Formula; Symmetry; Theory; Result
intermetallic YPdPt4; F-43m; r²SCAN; theoretical Eg 0.00 eV
fluorcaphite (SrCa4P3O12F); -; r²SCAN; "crystal density 3.43 g/cm^3; energy above the lowest-energy combination of other phases 4 meV atom⁻¹; atomization energy per atom 5.89 eV/atom"